First-principles data

| crystal | symmetry | system | method | remark | result |
|---|---|---|---|---|---|
| PtCu | P4/mmm | on the lattice of PtPd | hybrid DFT (HSE06) | - | calculated energy gap 0.00 eV |
| stannite Cu₂MnSnSe₄ | I-42m | +1% biaxial strain in the (001) plane | r2SCAN+rVV10 | - | magnetization M 0.62 μB per atom |
| TaCo₂P₂ | P-3m1 | - | PET-OMat-S (machine-learned potential) | - | volume per atom 13.3 Å³/atom |
| NbRhGe | F-43m | +0.5% uniaxial strain along [110] | DFT (PBEsol) | - | elastic strain energy 0.239 meV atom⁻¹; σ (uniaxial, tension positive) 1.053 GPa |
| Lu₂RuNi₃ | R-3m | -3.6% biaxial strain in the (10-10) plane, other dimensions held | PET-OMat-S (machine-learned potential) | without LO-TO splitting | ω_max(Γ) 334 1/cm |
| Na₃LuF₆ | R3 | - | DFT (r2SCAN) | - | lowest ω_opt(Γ) (< 0 if imaginary) 132.6 1/cm |
| Hf2SnSe6 | P-3m1 | - | r2SCAN+rVV10+SOC | - | ΔHf -1.17 eV per atom |
| Pb₃SnO₆ | R-3 | at 3 GPa | hybrid DFT (HSE06) | - | calculated energy gap 1.88 eV |